rev-vdW-DF2 predicts that ZnHg2S2Se in C2 has a formation energy of -0.3 eV per atom.